First-principles data

Hf6N2O (P-31m), Se substituting for N, 1 in 6 / PBEsol / electronic DOS in a window of about ±0.4 eV centered on the Fermi energy 0.612 states/eV per atom
Ir3Cu (P4/mmm), Rh substituting for Ir (next to 12 Ir), 8.33% Rh / PBEsol / electronic DOS in a window of about ±0.4 eV centered on the Fermi energy 0.848 states/eV per atom
AlCa2Sr (P4/mmm, no. 123), neutral V_Al center, periodic cell with 32 atoms / r2SCAN / electronic DOS in a window of about ±0.4 eV centered on the Fermi energy 0.883 states/eV per atom
Cu3Cr4YO12 (Im-3, no. 204), W_Cr center, substituted fraction x = 1/8 / PBEsol / electronic DOS in a window of about ±0.4 eV centered on the Fermi energy 0.319 states/eV per atom / spin polarisation in the vicinity of the Fermi level 83.06 % / total spin moment ms of the cell 12 μ_B / largest local spin magnetic moment μ_spin 1.993 μ_B
CrNi2 (I4/mmm), neutral Ni-on-Cr antisite, 27-atom cell / HSE06 / electronic DOS in a window of about ±0.4 eV centered on the Fermi energy 0.715 states/eV per atom
NiSr2Ge (R3m, no. 160) / HSE06 / electronic DOS in a window of about ±0.4 eV centered on the Fermi energy 0.628 states/eV per atom
Ga3Ir2Ba (Cmcm, no. 63), Al_Ga center (6-fold site), substituted fraction x = 1/12 / MS-B86bl / electronic DOS in a window of about ±0.4 eV centered on the Fermi energy 0.424 states/eV per atom
Al2TaTi4C3 (R3m, no. 160), S_C center (site 3 of 3), substituted fraction x = 1/12 / r2SCAN / electronic DOS in a window of about ±0.4 eV centered on the Fermi energy 0.349 states/eV per atom
V5Ni (Cmmm) / r2SCAN+rVV10 / electronic DOS in a window of about ±0.4 eV centered on the Fermi energy 1.157 states/eV per atom
MgScPd6 (P4/mmm), neutral Mg-on-Sc antisite, 32-atom cell / r2SCAN / electronic DOS in a window of about ±0.4 eV centered on the Fermi energy 0.780 states/eV per atom
ScAsTe (P4/nmm), Ge substituting for As, 1 in 8 / M06-SX / electronic DOS in a window of about ±0.4 eV centered on the Fermi energy 0.200 states/eV per atom
Pd2PtTe6 (P-3m1, no. 164) / r2SCAN / electronic DOS in a window of about ±0.4 eV centered on the Fermi energy 0.434 states/eV per atom
RuCr3 (P4/mmm, no. 123), W_Cr center (13-fold site), substituted fraction x = 1/24 / optB86b-vdW / electronic DOS in a window of about ±0.4 eV centered on the Fermi energy 1.106 states/eV per atom / spin polarisation in the vicinity of the Fermi level 10.59 % / total spin moment ms of the cell 6.912 μ_B / largest local spin magnetic moment μ_spin 0.712 μ_B
Cu4Sr2AsSb3 (P-4m2, no. 115) / HISS / electronic DOS in a window of about ±0.4 eV centered on the Fermi energy 0.238 states/eV per atom
W3TaS5Se3 (P3m1, no. 156) / rVV10 / electronic DOS in a window of about ±0.4 eV centered on the Fermi energy 0.203 states/eV per atom
Zn6Ca2Si3 (P31m, no. 157) / r2SCAN / electronic DOS in a window of about ±0.4 eV centered on the Fermi energy 0.206 states/eV per atom